Q: What does r²SCAN+U give for KPbFe2O3F3 (Pc)?
A: The net spin moment is 0.00 μB/atom.